compound; case; functional; normal kinetic energy of AlF at 59.94 fs [eV]; normal kinetic energy of AlF at 72.04 fs [eV]; normal kinetic energy of AlF at 87.09 fs [eV]; normal kinetic energy of AlF at 105.87 fs [eV]; normal kinetic energy of AlF at 122.83 fs [eV]; normal kinetic energy of AlF at 140.15 fs [eV]
fluorinated α-Al2O3(1-102), with 8.2 terminal F and 8.2 bridging F per nm²; recoil ejection of AlF from the surface, kick along the outward normal to the group AlF as a whole with ligands that it shared with its neighbours, which has 5 Al-O and 2 F-Al bonds to the surface and whose Al lies 3.19 Å below the highest atom, 1.22 nm² cell at 0 K, one trajectory after a recoil of 21.16 eV; r²SCAN molecular dynamics; 4.13; 2.97; 2.47; 1.47; 2.03; 1.14